| Compound | Symmetry | Functional | Remark | Formation enthalpy [eV/atom] |
|---|---|---|---|---|
| Sc4GeBiTe2 | P2/m | r2SCAN | - | -1.2 |
| Cu2B2S2TeSe | C2 | PBEsol+D3(BJ) | doubtful: it includes the strain energy of another functional's geometry | -0.2 |
| InCuLu | P-62m | MACE-MPA-0 (machine-learned potential) | - | -0.4 |
| Pb2RuNaO6 | P21/c | PBEsol | doubtful | -1.2 |
| KRbSnI6 | Pc | r2SCAN | - | -1.2 |
| CrRh5 | Cm | r2SCAN | doubtful: it includes the strain energy of another functional's geometry | 0.0 |
| Hf4SbAs2P | P-6m2 | HSE06 | doubtful: it includes the strain energy of another functional's geometry | -1.1 |
| CaLaPd4Ga2 | P-6m2 | OFR2 | doubtful: it includes the strain energy of another functional's geometry | -0.8 |
| In4ScY2La | R-3m | PBEsol | - | -0.5 |
| Zn3Ag3Mg | P63/m | r2SCAN | - | -0.1 |
| In8GaSn6 | R-3 | PET-OMAD-S (machine-learned potential) | - | 0.0 |
| WTa2ZrC4 | C2/m | TPSS | doubtful: it includes the strain energy of another functional's geometry | -0.6 |